Computed values

formula; symmetry; system; method; remark; result
gaseous GeEtCl⁻; -; doublet, anion of: chloro(ethyl)germanium; ωB97X-D3(BJ); -; ZPE 1.776 eV
elementary step CF3C(O)2CHC(CF3)O* + * → CHC(CF3)O* + CF3C(O)O* on Cu(111); -; -; optB88-vdW//rev-vdW-DF2; not checked against measurements; reaction energy for separately adsorbed reactants and products -0.31 eV
a-SiO2 (1.4 free OH nm⁻²); -; etch step (*O)3Si(OH) + H2O(g) → (*O)2Si(OH)2 + *OH (H2O breaking the Si-O back bond), Si site with initial Si-O bond lengths of 1.62, 1.64, 1.64 and 1.66 Å, cleavage of the 1.66 Å bond, 1.45 nm² surface cell; RPBE//r²SCAN+rVV10; "not checked against measurements; one patch of a glass that a learned potential made; one site of one small amorphous model; other bonds change too; the surface is metastable, as it has a lower form"; energy of reaction (infinitely separated reactants to product) -1.23 eV
gas-phase dissociation MoF5(SMe)⁻ → MoF4(SMe) + F⁻; -; -; ωB97M-V//ωB97X-D3(BJ); not checked against measurements; D(0 K) 3.64 eV
diamond cubic Si; Fd-3m; Zn on Si's site next to interstitial F, charge 0, spin 1/2, about Cs symmetry; PBEsol on HSE06 geometries; -; "spin population summed over all F atoms 0.01 electrons; spin population summed over all Si atoms 0.90 electrons; spin population summed over all Zn atoms 0.09 electrons"
bare TiN(100); -; "reaction MoOF4 → MoOF3* + F* at a full inhibitor layer of aniline (bound by aniline → C6H6N* + ½ H2; 4.5 per nm²), 1.78 nm² cell, gas at 10 Pa"; transition-state theory on rev-vdW-DF2//r²SCAN+rVV10; "not checked against measurements; from a constrained structure, not a true saddle; other bonds change too; the adsorbed precursor is ionized, so this holds only at about one per cell; the inhibitors move aside, over an unknown barrier; the top may be a constrained point on the way into the layer; with estimated vibrations"; "log10(r_net / s⁻¹) per site at 250 °C, competing reactions neglected -8.1; log10(r_net / s⁻¹) per site at 400 °C, competing reactions neglected -6.3; log10(r_net / s⁻¹) per site at 550 °C, competing reactions neglected -5.1"
reaction Ir(hfac)* + O* → Ir(CF3C(O)CC(CF3)O)* + OH* on Ir(111); -; hfac: hexafluoroacetylacetonate; harmonic transition-state theory on RPBE//rev-vdW-DF2; the barrier may be too low, as DFT didn't follow the whole path; "log10 of the site-normalized forward rate constant in s⁻¹ at unit coverages, 200 °C -17.3; log10 of the site-normalized forward rate constant in s⁻¹ at unit coverages, 300 °C -12.1; log10 of the site-normalized forward rate constant in s⁻¹ at unit coverages, 400 °C -8.4; log10(k_rev/s⁻¹) at 300 °C, per site at unit coverages 2.0"
amorphous InGaZnO4 of low density (5.53 g/cm³); -; "Zn atom (bonded to 4 O; 3.03 Å from the defect) at interstitial H (charge +1; as a hydroxyl; nearest metals Zn at 2.5 Å, Ga at 2.5 Å, Zn at 2.5 Å, Ga at 2.7 Å and Zn at 3.0 Å)"; HSE06 on r²SCAN geometries; "such values missed their lab check; a learned potential made the glass"; C_Q(⁶⁷Zn) 20.3 MHz
the gas-phase reaction Ru(EtCp)(dmpd) + C6H5OH → Ru(OC6H5)(dmpd) + EtCpH; -; "second reactant: a molecular model of a phenolic hydroxyl; surface modeled: an oxidised carbon mask, or a resist; EtCpH: 1-ethylcyclopentadiene, dmpd: 2,4-dimethylpentadienyl"; transition-state theory with Eckart tunneling on ωB97M-V//ωB97X-D3(BJ); not checked against measurements; "common logarithm of the high-pressure limiting rate coefficient in cm³ molecule⁻¹ s⁻¹ at 100 °C -38.0; common logarithm of the high-pressure limiting rate coefficient in cm³ molecule⁻¹ s⁻¹ at 200 °C -33.4; common logarithm of the high-pressure limiting rate coefficient in cm³ molecule⁻¹ s⁻¹ at 300 °C -30.5; common logarithm of the high-pressure limiting rate coefficient in cm³ molecule⁻¹ s⁻¹ at 400 °C -28.4"
GaAs; F-43m; Fe substituting for Ga at the (111) coherent twin boundary, rotational twin, 0 charge state, energy at its bulk site set to zero; r²SCAN (VASP); not checked against measurements; "relative energy of the site in a hexagonally stacked layer 1.2 Å from the fault centre towards the anion-terminated face -0.026 eV; site energy at 2.0 Å from the fault center toward the cation face (cubic stacking) -0.006 eV; segregation energy E_seg (negative if favorable) in locally cubic stacking, 4.5 Å from the fault center on the anion-face side -0.003 eV; site energy at 5.3 Å from the fault center toward the cation face (cubic stacking) 0.003 eV"
interstitial O in amorphous In-Ga oxide (In:Ga = 1:5); -; at a site where it rests at charge 0 as a peroxide ion, with O bonded to Ga at 1.88 Å, In at 2.13 Å, and O bonded to Ga at 1.96 Å, Ga at 1.98 Å; r2SCAN; "a learned potential made the glass; not checked against measurements, and a related check on crystals missed; the RPA puts such levels lower in energy; one site in one model"; (0/2-) level's depth below the conduction band minimum 1.09 eV
AlSb; -; Al vacancy, q = -3, without phonon-carrier scattering; PBEsol (partly with r²SCAN force constants) + T-matrix and Boltzmann transport; "the same calculation in r2SCAN missed its lab check on dopants that give free carriers; the defect's scattering is probably a little low; the change in the bonds probably reaches beyond the atoms calculated; from a small supercell, whose images affect the defect strongly; a lower structure may have been missed; this charge state may not be the stable one"; "κ_lat(300 K) at a defect concentration of 1×10¹⁷ cm⁻³ 40.6 W/m·K; lattice thermal conductivity κ_L (300 K, 1e18 defects/cm³) 39.2 W/m·K; lattice heat conductivity for 1 × 10¹⁹ defects per cubic centimeter at 300 K 31.0 W/m·K; k_ph (300 K, defect conc. 1e20 cm⁻³) 14.7 W/m·K; κ_lat(300 K) at a defect concentration of 1×10²¹ cm⁻³ 5.15 W/m·K"
Cl atom loss from gaseous BCl2Br to form BClBr; -; -; r²SCAN-D4//ωB97X-D3(BJ); not checked against measurements; bond dissociation energy (BDE) at 0 K 4.91 eV
WNiP; P-62m; r2SCAN structure; LAK; -; "resistivity–mean free path product for transport along a, constant-λ approximation 15.5 ×10⁻¹⁶ Ω m²; resistivity–mean free path product for transport along c, constant-λ approximation 16.4 ×10⁻¹⁶ Ω m²; resistivity times electron mean free path (same λ for all states, from the directional mean of the conductivity) 15.8 ×10⁻¹⁶ Ω m²"
the reaction SiBrCl2* → SiCl2* + Br* on Si-terminated C54-TiSi2(111); -; -; r²SCAN+rVV10//rev-vdW-DF2; the same calculation in rev-vdW-DF2 missed its lab check; forward activation barrier from the adsorbed reactant 0.13 eV
ZnO(0001) (wurtzite, hydroxylated, 5.6 bridging OH/nm²); -; "C atom (in C2F3O2; bonded to 2 O and C) of the adsorbed product of the step OH* + CF3COOH → O2CCF3* + H2O, areal coverage of 0.92 per square nanometer"; r²SCAN on r²SCAN+rVV10 geometries; "the slab has an unscreened polarization field; the product may have lower forms"; ground-state partial charge on C from Bader analysis 1.79 e
polar orthorhombic (Pca21) HfO2 with Mn on 3.12% of the cation sites and compensating vacancies on 1.56% of the O sites; -; stress-free, one quasi-random Hf31MnO63 cell; r²SCAN+rVV10; not checked against measurements; calculated band-gap energy (counting any defect levels) 2.15 eV
Co; Fm-3m; H trapped at a vacancy, ferromagnetic, H next to 5 Co; RPBE; rough, from a coarse k-mesh; relaxation volume -2.3 Å3
organosilicate glass (SiCOH) with CH2 as a quarter of its bridges (modelled as Si32C16O48H32); -; one Cl2 molecule, at one cell's lowest site, centred 3.21 Å from the nearest atom of the undisturbed glass, closest contact Cl to O 2.70 Å, at rest; r²SCAN+rVV10; "the glass is a bond-switching model; for the intact gas, which may also react with the glass"; "guest harm. vib. freq. (highest, glass fixed) 510 1/cm; 2nd highest harmonic frequency from the guest-only partial Hessian 90 1/cm; 3rd highest harmonic eigenfrequency of the guest with the glass immobilised 90 1/cm; harmonic vibrational frequency of the guest's 4th highest mode with the glass atoms frozen 70 1/cm; harmonic vibrational frequency of the guest's 5th highest mode with the glass atoms frozen 40 1/cm; harmonic vibrational frequency of the guest's 6th highest mode with the glass atoms frozen 30 1/cm"
single Rh adatom at an A-type step on Rh(111) with Sn in every other edge site; -; -; RPBE; "the same calculation in r2SCAN+rVV10 missed its lab check on barriers; the added element's arrangement is assumed"; "activation energy for adatom hopping on the upper terrace 0.123 eV; diffusion barrier for hopping along the lower step edge 0.602 eV; interlayer hopping barrier E_a, upper step edge → lower terrace 0.753 eV; ΔE_ES for the hopping mechanism, E_TS(descent) − E_TS(terrace) 0.632 eV; E_ex for descent of the step (from the upper edge) 0.179 eV; Ehrlich-Schwoebel (ES) barrier, exchange mechanism, as descent saddle minus terrace saddle 0.058 eV"
reaction Al(N(CH3)2)2(iPr-amd)* → Al(N(CH3)2)(iPr-amd)* + N(CH3)2* on Al/Ni-terminated NiAl(110); -; iPr-amd: N,N'-diisopropylacetamidinate; rev-vdW-DF2; this method puts whole depositions too far uphill; reaction energy for separately adsorbed reactants and products -0.27 eV
β-Si3N4(0001) with 6.0 NH2 and 6.0 NH per nm²; -; etch step (*N)2(*NH)Si(OH) + HF(g) + H2O(g) → (*N)2SiF(OH)···*NH2 + H2O(g) (HF adding across the Si-N back bond (to *NH), with H2O as the proton's relay), 1.50 nm² cell; r²SCAN+rVV10; "this method missed its lab check on barriers; a better way to the gas may need less"; overall energy barrier (largest increase from any state to a subsequent one, including desorption) 1.93 eV
gas-phase reaction As(OiPr)3 → As(OiPr)2 + OiPr; -; -; r²SCAN-D4//PBE0-D3(BJ); not checked against measurements; bond strength as the dissociation enthalpy at T = 298 K 311.3 kJ/mol
asymmetric 44.4° grain boundary (1 -11 5)/(-1 -1 1) (Σ21) in fluorite CoSi2; -; -; r2SCAN; not checked against measurements; interfacial energy of the grain boundary 1.27 J m-2
antiparallel SnSe2 bilayer undergoing an interlayer translation from the AbC AcB to the AbC BaC registry; -; out-of-plane pressure of 1 GPa, stacking labeled bottom to top, anions in uppercase; LDA; not checked against measurements; "shear domain wall energy (Frenkel-Kontorova model) 1.078 eV/nm; γ_DW (tensile, Frenkel-Kontorova) 1.761 eV/nm; Frenkel–Kontorova width of a tensile-type domain wall 3.72 nm"
surface reaction RhF2* → RhF* + F* on the Si-terminated MnP-type RhSi(011) surface (axes b < a < c); -; -; harmonic transition-state theory on RPBE//rev-vdW-DF2; "a bond is so stretched that an adsorbate may be little more than its pieces; the barrier may be too low, as DFT didn't follow the whole path; no saddle, as the path falls straight to the products; a reactant or product has no intact minimum"; log10(k_rev/s⁻¹) at 300 °C, per site at unit coverages -1.0
freestanding (111)-oriented Hf0.5Zr0.5O2 thin film 5 cation layers thick, cut from the ferroelectric orthorhombic Pca2_1 phase; -; polar axis c, Hf and Zr in alternate planes, in-plane lattice relaxed, with areas as cut, with 1 × (OH⁻ added on the positive face and H⁺ added on the negative face) per 45 Å² cell; PBEsol on r²SCAN+rVV10 geometries; not checked against measurements; "E_surf (mean of both faces, relative to the crystal and free H2O at 0 K) 0.89 J m-2; E − E_ref (ref.: bulk monoclinic P21/c with isolated H2O at 0 K) 306.1 meV per cation; bulk energy difference ΔE, parent phase minus monoclinic (P21/c) phase 55.2 meV per cation; E_ads per charge pair put on the faces of the bare film by taking up H2O (negative if favourable) -2.414 eV"
amorphous oxide with a metal composition of In:Ga:Zn = 1:1:2; -; "In atom (neighbours O at 2.05, 2.19, 2.23, 2.24 and 2.37 Å; H at 1.78 Å; nearest metal Zn at 3.14 Å; 1.78 Å from the defect) at interstitial H (charge -1; as H on metal; nearest metals In at 1.8 Å, In at 2.0 Å, In at 2.9 Å, Zn at 3.0 Å and Zn at 3.0 Å)"; r2SCAN; "not checked against measurements; a learned potential made the glass; usually not the lowest form at this charge; includes a lasting rearrangement of the glass; without the cell's charged background, about 0.2 eV higher per unit of positive charge; with the core hole its sign may differ"; "In 1s binding energy shift without final-state effects, relative to the In average in the defect-free film -0.66 eV; defect-induced initial-state shift in the In 1s binding energy of the same atom -0.32 eV"
single Zr atom on freestanding pristine monolayer TaS2 in the 1H phase; -; -; rev-vdW-DF2; not checked against measurements; trans-sheet penetration energy barrier measured from the as-landed position 3.92 eV
TaN; P-6m2; decohesion between adjacent (11-20) planes, WC-type, cleaved between atomic planes spaced 1.47 Å apart, both surfaces Ta/N-terminated; r2SCAN; r2SCAN probably overstates the clean faces' magnetism; "decohesion energy without relaxation at a separation of 1.05 Å beyond the equilibrium interplanar spacing 5.621 J m-2; decohesion energy without relaxation at a separation of 1.4 Å beyond the equilibrium interplanar spacing 6.802 J m-2; decohesion energy without relaxation at a separation of 1.9 Å beyond the equilibrium interplanar spacing 7.480 J m-2; decohesion energy without relaxation at a separation of 2.6 Å beyond the equilibrium interplanar spacing 7.753 J m-2; decohesion energy without relaxation at a separation of 3.6 Å beyond the equilibrium interplanar spacing 7.881 J m-2; ideal work of separation (rigid, fully separated) 7.937 J m-2"
Ru(0001), with a quarter layer of O in hcp hollows (2×2); -; "C atom (in C11H13Hf; bonded to 3 H and Hf) of reacted HfCp2Me2 (split into C11H13Hf (on O) and CH3 (on Ru)), coverage 0.99 per nm²"; PBEsol ΔSCF on r²SCAN+rVV10 geometries; "its lab check passed, but had no case like this; other products may be lower"; BE(C 1s) relative to the Fermi edge with single-line experimental calibration 282.67 eV
interstitial H near the interface of Al2O3 on As-terminated In0.5Ga0.5As(001); -; in In0.5Ga0.5As, 1.6 Å from interface 2 (lower As-terminated In0.5Ga0.5As(001) face/Al2O3), bonded to 1 As for q = +1 and 1 As for q = -1; r2SCAN; "one site in one model; one charge is only metastable; the same calculation in HSE06 missed its lab check"; +1/0 trap level above the In0.5Ga0.5As valence band edge 0.39 eV